When a neutral Si atom on In's site in clean (2×4)-reconstructed (001) surface of InP with mixed dimers (2.77 nm² cell) is calculated with HSE06-D3(BJ)//r²SCAN+rVV10 (remark: r2SCAN+rVV10 missed its lab check), the energy change on moving the atom from the sixth layer to the top layer is -0.09 eV, the segregation energy from the sixth atomic layer to the second atomic layer (a fourfold site next to one cation) (negative if favourable) is -0.36 eV, the segregation energy from the sixth atomic layer to the second atomic layer (a fourfold site next to two cations) (negative if favourable) is -0.31 eV, the segregation energy from the sixth atomic layer to the second atomic layer (a threefold site next to one cation) (negative if favourable) is -0.14 eV and the E_seg, 6th → 4th layer (negative if favorable) is -0.50 eV.

We ran LDA on cation–anion codoped Pca2₁ ZrO2 (La on 6.25% of cation sites, F on 3.12% of anion sites) (stress-free, one quasi-random Zr30La2O62F2 cell) (remark: not checked against measurements) and found that its unit-cell dimension a is 5.245 Å, its cell length b is 5.059 Å and its lattice parameter c is 5.079 Å.

We ran ωB97X-D3(BJ) on gaseous AlH2(NHtBu)⁺ (doublet, cation of: (tert-butylamido)dihydridoaluminium) and found that its energy of zero-point vibrations is 4.113 eV.

We ran ωB97M-V//PBE0-D3(BJ) on the gas-phase reaction TiCl4 + H2O → TiCl3(OH) + HCl (remark: not checked against measurements) and found that its reaction enthalpy change, ΔH_rxn (298 K) is 5.3 kJ mol⁻¹, its Gibbs free energy of reaction at 298 K and 1 bar is -3 kJ mol⁻¹, its Gibbs free energy of reaction at 500 K and 1 bar is -9 kJ mol⁻¹ and its Gibbs free energy of reaction at 700 K and 1 bar is -15 kJ mol⁻¹.

We ran RPBE on interstitial C in Al3Zr [Pm-3m] (remark: not checked against measurements) and found that its ΔEf relative to the most stable C site (Al-rich limit set by E_f = 0 for a native defect) is 0.00 eV, its ΔEf relative to the most stable C site (Zr-rich limit set by E_f = 0 for a native defect) is 0.00 eV and its ΔEf relative to the most stable C site (midpoint chemical potentials) is 0.00 eV.

We ran RPBE//rev-vdW-DF2 on Al(Me-amd)Cl2 adsorbed on Al/Ni-terminated NiAl(110) (Me-amd: N,N'-dimethylacetamidinate) (remark: the same calculation in rev-vdW-DF2 missed its lab check) and found that its Ead (negative = bound) is 0.12 eV and its ΔE_form, energy zero set by solid Al and CH4, NH3, HCl and H2 gases is 2.12 eV.

When a P4mm BaTiO3(001) ferroelectric capacitor with RuO2-terminated SrRuO3(001) top and bottom electrodes in short circuit (17 cation planes thick, ending in BaO, at -1% biaxial strain, cubic perovskite SrRuO3 strained to fit the film, abrupt single-domain model) is calculated with r²SCAN+rVV10 (remark: not checked against measurements; sensitive to spin; a band edge is near the Fermi level in r2SCAN+rVV10, so carriers may spill into the film), the displacement field D in the middle of the film is 26.5 μC cm⁻².

When B2 LuAu [Pm-3m] is calculated with r²SCAN + Boltzmann transport with electron-phonon scattering (remark: this method missed its lab check on Hall coefficients for a constant mean free path), the 295 K ordinary Hall coeff. (low field, − for electrons, + for holes) is 0.876 ×10⁻¹⁰ m³/C and the phonon-limited μH(295 K) is 5.0 cm² V⁻¹ s⁻¹.